DFT results

r2SCAN+U gives HfLaMnO5 (P4/nmm) a calculated smallest direct band-gap energy Eg,dir of 1.55 eV.